Simulation summary

Formula; Symmetry; System; Theory; Remark; Result
vanadium aluminium carbide; P6_3/mmc, no. 194; gold atom occupying a carbon lattice site; r²SCAN; -; "magnetic moment of Au 0 μB; relaxation volume 23.9 Å³; shortest Au-V distance 2.29 Å; shortest Au-Al distance 2.75 Å"
Au interstitial in a-Cu50Zr50; -; inserted into the largest voids, then relaxed, average over sites; r²SCAN; a learned potential made the glass; "magnetic moment of Au (at rest) 0 μB; distance from Au to its nearest atom (at rest) 2.61 Å"